Task: estimate the r2SCAN+rVV10 result for the reaction OH(surface) + 1/2 Cl2(g) → Cl(surface) + 1/2 O2(g) + 1/2 H2(g) on β-Si₃N₄(0001) carrying OH at 6.0 per nm² and NH at 6.0 per nm², with 0.7 OH per nm² converted to Cl (1.50 nm² cell) (remark: not checked against measurements; the starting surface has a lower form).
Answer: mean reaction energy (from zero up to this coverage) 1.84 eV

Q: What does RPBE//r2SCAN+rVV10 give for the reaction Cl(g) → Cl(surface) on bare buckled-dimer Ge(100), p(2×2) cell, following chlorine adsorption to 3.1 × 10¹⁴ cm⁻² (1.28 nm² cell) (remark: r2SCAN+rVV10 missed its lab check on metals)?
A: The mean reaction energy (from zero up to this coverage) is -3.09 eV.

Q: What does rev-vdW-DF2//r2SCAN+rVV10 give for the reaction 1/2 Cl2(g) → Cl(surface) on initially bare GaAs(110), after adsorbing 1.5 Cl per nm² (1.35 nm² cell) (remark: r2SCAN+rVV10 missed its lab check on metals)?
A: The mean reaction energy (from zero up to this coverage) is -1.55 eV.

Task: estimate the r2SCAN+rVV10 result for the reaction HCl(g) → HCl(surface, split or whole) on GaN(0001), with OH on three in four of the top Ga atoms and H2O on the rest, after adsorbing 5.7 HCl per nm² (1.05 nm² cell) (remark: not checked against measurements; a rebuilt layer, which a real surface needn't reach; the polar slab has an unscreened field; the starting surface has a lower form).
Answer: mean reaction energy (from zero up to this coverage) -1.42 eV and mean reaction energy (from 3.8 per nm² up to this coverage) -1.96 eV

Task: estimate the RPBE//r2SCAN+rVV10 result for the reaction 1/2 Cl2(g) → Cl(surface) on bare buckled-dimer Si(100), p(2×2) cell, following chlorine adsorption to 8.5 × 10¹⁴ cm⁻² (1.18 nm² cell) (remark: r2SCAN+rVV10 missed its lab check on metals; a rebuilt layer, which a real surface needn't reach).
Answer: mean reaction energy (from zero up to this coverage) -1.98 eV and mean reaction energy (from 6.8 per nm² up to this coverage) -0.48 eV

Task: estimate the (RPA+rSE)@PBEsol//r2SCAN+rVV10 result for the reaction HBr(g) → HBr(surface, split or whole) on initially bare InP(110), after adsorbing 6.1 HBr per nm² (1.47 nm² cell) (remark: r2SCAN+rVV10 missed its lab check on metals; a rebuilt layer, which a real surface needn't reach).
Answer: mean reaction energy (from zero up to this coverage) -1.47 eV

Q: What does HSE06//r2SCAN+rVV10 give for the reaction O(surface) + F2(g) → 2 F(surface) + 1/2 O2(g) on α-quartz SiO₂(0001) after exchange of 3.5 O/nm² for F at a F:O ratio of 2:1, starting from the bare siloxane termination (1.44 nm² cell) (remark: not checked against measurements; a rebuilt layer, which a real surface needn't reach)?
A: The mean reaction energy (from zero up to this coverage) is -4.66 eV.

Task: estimate the HSE06//r2SCAN+rVV10 result for the reaction OH(surface) + HF(g) → F(surface) + H2O(g) on hydroxylated anatase TiO₂ (001) surface, terminal OH density 4.7 nm⁻², following replacement of 0.8 OH nm⁻² by F (1.28 nm² cell) (remark: not checked against measurements).
Answer: mean reaction energy (from zero up to this coverage) -0.48 eV

Q: What does r2SCAN+rVV10 give for the reaction HCl(g) → HCl(surface, split or whole) on initially bare wurtzite ZnO(10-10), after adsorbing 1.5 HCl per nm² (1.34 nm² cell) (remark: not checked against measurements)?
A: The mean reaction energy (from zero up to this coverage) is -2.34 eV and the mean reaction energy (from 0.7 per nm² up to this coverage) is -2.47 eV.

Task: estimate the RPBE//r2SCAN+rVV10 result for the reaction 1/2 Cl2(g) → Cl(surface) on Cl adsorbed on clean RuAl(110), coverage 1.0 nm⁻² (1.00 nm² cell) (remark: r2SCAN+rVV10 missed its lab check; r2SCAN+rVV10's magnetism here may be an artefact).
Answer: mean reaction energy (from zero up to this coverage) -1.81 eV

Q: What does r2SCAN+rVV10 give for the reaction HF(g) → F(surface) + 1/2 H2(g) on F-adsorbed Al(110) (θ = 2.2 F/nm², initially adsorbate-free surface) (0.90 nm² cell) (remark: this method missed its lab check)?
A: The mean reaction energy (from zero up to this coverage) is -1.73 eV.

Q: What does RPBE//r2SCAN+rVV10 give for the reaction S(g) → S(surface) on S-adsorbed Ir(111) (θ = 1.3 S/nm², initially adsorbate-free surface) (0.76 nm² cell) (remark: r2SCAN+rVV10 missed its lab check)?
A: The mean reaction energy (from zero up to this coverage) is -4.92 eV.

Task: estimate the RPBE//r2SCAN+rVV10 result for the reaction N(g) → N(surface) on initially bare NiAl(110), after adsorbing 13.0 N per nm² (0.92 nm² cell) (remark: r2SCAN+rVV10 missed its lab check; a rebuilt layer, which a real surface needn't reach).
Answer: mean reaction energy (from zero up to this coverage) -5.09 eV

Task: estimate the r2SCAN+rVV10 result for the reaction Cl(g) → Cl(surface) on Cl-adsorbed Pt(111) (θ = 15.0 Cl/nm², initially adsorbate-free surface) (0.80 nm² cell) (remark: this method missed its lab check; a rebuilt layer, which a real surface needn't reach; r2SCAN+rVV10's magnetism here may be an artefact).
Answer: mean reaction energy (from zero up to this coverage) -2.48 eV

Task: estimate the RPBE//r2SCAN+rVV10 result for the reaction 1/2 Cl2(g) → Cl(surface) on Cl adsorbed on clean AlN(101̄0), coverage 8.6 nm⁻² (0.93 nm² cell) (remark: not checked against measurements; a rebuilt layer, which a real surface needn't reach).
Answer: mean reaction energy (from zero up to this coverage) -1.16 eV and mean reaction energy (from 6.5 per nm² up to this coverage) 1.03 eV

Q: What does HSE06//r2SCAN+rVV10 give for the reaction HCl(g) → HCl(surface, split or whole) on initially bare monoclinic HfO2(-111), after adsorbing 1.5 HCl per nm² (1.31 nm² cell) (remark: not checked against measurements)?
A: The mean reaction energy (from zero up to this coverage) is -1.83 eV and the mean reaction energy (from 0.8 per nm² up to this coverage) is -1.82 eV.

Q: What does HSE06//r2SCAN+rVV10 give for the reaction OH(surface) + 1/2 Cl2(g) → Cl(surface) + 1/2 O2(g) + 1/2 H2(g) on hydroxylated β-Ga₂O₃(010) (initially 5.8 terminal and 5.8 bridging OH/nm²) with 5.8 OH/nm² replaced by Cl (1.37 nm² cell) (remark: not checked against measurements)?
A: The mean reaction energy (from zero up to this coverage) is 1.29 eV.

Q: What does RPBE//r2SCAN+rVV10 give for the reaction 1/2 Cl2(g) → Cl(surface) on Cl-adsorbed Mo(100) (θ = 10.1 Cl/nm², initially adsorbate-free surface) (0.79 nm² cell) (remark: r2SCAN+rVV10 missed its lab check; r2SCAN+rVV10's magnetism here may be an artefact)?
A: The mean reaction energy (from zero up to this coverage) is -2.28 eV and the mean reaction energy (from 7.6 per nm² up to this coverage) is -1.42 eV.

Q: What does RPBE//r2SCAN+rVV10 give for the reaction O(g) → O(surface) on slab of Si₀.₅Ge₀.₅(100)-(2×1) with each dimer atom's dangling bond saturated by one H and a further 0.8 O atoms adsorbed per nm² (1.23 nm² cell) (remark: r2SCAN+rVV10 missed its lab check on metals; a rebuilt layer, which a real surface needn't reach; one random arrangement of the alloy)?
A: The mean reaction energy (from zero up to this coverage) is -5.87 eV.

Task: estimate the RPBE//r2SCAN+rVV10 result for the reaction OH(surface) + 1/2 Br2(g) → Br(surface) + 1/2 O2(g) + 1/2 H2(g) on reconstructed hydroxylated hexagonal La₂O₃(0001) (OH-terminated) with 0.8 OH/nm² replaced by Br (1.20 nm² cell) (remark: not checked against measurements).
Answer: mean reaction energy (from zero up to this coverage) 0.74 eV

Task: estimate the rev-vdW-DF2//r2SCAN+rVV10 result for the reaction HF(g) → HF(surface, split or whole) on initially bare amorphous Al₂O₃ surface at an adsorbed HF coverage of 2.7 nm⁻² (1.11 nm² cell) (remark: not checked against measurements; a rebuilt layer, which a real surface needn't reach; one patch of a glass that a learned potential made).
Answer: mean reaction energy (from zero up to this coverage) -2.18 eV and mean reaction energy (from 0.9 per nm² up to this coverage) -1.94 eV

Task: estimate the HSE06//r2SCAN+rVV10 result for the reaction HBr(g) → HBr(surface, split or whole) on (111) surface of cubic bixbyite In₂O₃, initially clean, following adsorption of 1.7 HBr nm⁻² (1.78 nm² cell) (remark: not checked against measurements).
Answer: mean reaction energy (from zero up to this coverage) -2.54 eV and mean reaction energy (from 0.6 per nm² up to this coverage) -2.47 eV

Q: What does r2SCAN+rVV10 give for the reaction S(surface) + 1/2 Cl2(g) → Cl(surface) + 1/2 S2(g) on monolayer MoS2, after replacing 11.5 S per nm² by Cl (1.40 nm² cell) (remark: not checked against measurements)?
A: The mean reaction energy (from zero up to this coverage) is 0.90 eV.

Q: What does RPBE//r2SCAN+rVV10 give for the reaction H2O(g) → O(surface) + H2(g) on 4H-SiC(0001), with one H on each top Si atom, after adsorbing 12.2 O per nm² (0.98 nm² cell) (remark: r2SCAN+rVV10 missed its lab check on metals; a rebuilt layer, which a real surface needn't reach; on the hexagonally stacked one of this polytype's two terraces)?
A: The mean reaction energy (from zero up to this coverage) is -1.44 eV.

Q: What does r2SCAN+rVV10 give for the reaction H2O(g) → O(surface) + H2(g) on initially bare TiN(100), after adsorbing 16.8 O per nm² (0.71 nm² cell) (remark: not checked against measurements; a rebuilt layer, which a real surface needn't reach; the slab may be too thin)?
A: The mean reaction energy (from zero up to this coverage) is -0.80 eV.

Task: estimate the RPBE//r2SCAN+rVV10 result for the reaction O(surface) + 2 HF(g) → 2 F(surface) + H2O(g) on F-substituted a-InGaZnO₄ (initially bare, 0.9 O nm⁻² replaced, 2 F for each) (1.16 nm² cell) (remark: not checked against measurements; one patch of a glass that a learned potential made).
Answer: mean reaction energy (from zero up to this coverage) -1.17 eV

Q: What does HSE06//r2SCAN+rVV10 give for the reaction O(g) → O(surface) on O/diamond(100), coverage 7.9 O nm⁻², adsorbed on the clean 2×1 reconstruction with symmetric dimers (1.01 nm² cell) (remark: r2SCAN+rVV10 missed its lab check on metals; a rebuilt layer, which a real surface needn't reach; r2SCAN+rVV10's magnetism here may be an artefact)?
A: The mean reaction energy (from zero up to this coverage) is -5.45 eV.

Task: estimate the r2SCAN+rVV10 result for the reaction OH(surface) + HCl(g) → Cl(surface) + H2O(g) on hydroxylated rutile SnO2(110), with 4.7 terminal OH and 4.7 bridging OH per nm², after replacing 0.8 OH per nm² by Cl (1.29 nm² cell) (remark: not checked against measurements; sensitive to the slab's thickness).
Answer: mean reaction energy (from zero up to this coverage) -0.38 eV